Crystal; Symmetry; System; Functional; Remark; Top optical phonon [cm-1]
titanium hafnium antimonide Ti2HfSb; P4/mmm; -; PBEsol; without LO-TO splitting; 226
Hg2STe; P3m1; -; GAM; without LO-TO splitting; 230
Ba3OS2; P-3m1; +2.4% uniaxial strain along [1-100], other dimensions held; PBEsol; without LO-TO splitting; 287
palladium platinum hydride PdPtH6; R-3; -; rev-vdW-DF2; without LO-TO splitting; 1979
In5N2PSb2; C2/m; -; r²SCAN; "doubtful: it relaxed to a cell whose proportions differ from the given one's by over 8%; without LO-TO splitting"; 404
Au-Ag compound AuAg; Pmmn; -; PBEsol; without LO-TO splitting; 167
In4N4SZn; R3m; +2% biaxial strain in the (0001) plane, other dimensions held; r²SCAN; without LO-TO splitting; 573
Ag-Al compound Ag3Al; Imm2; -; EAM (force field); without LO-TO splitting; 245
N4PtSi4Zn; P4_2/mcm; -; PBEsol; without LO-TO splitting; 1308
S4Se2Sn2Zr; P3m1; -; rVV10; without LO-TO splitting; 321
Ti3AlC; Pm-3m; +1.5% uniaxial strain along [110]; PBEsol; without LO-TO splitting; 713
rubidium thallium indium oxide Rb2TlInO4; P2/m; -2% biaxial strain in the (010) plane; PBEsol; without LO-TO splitting; 461